First-principles data

At the r²SCAN+U level, CeCoPa2O8 (P42/nnm) shows a V/N of 12.6 A^3/atom.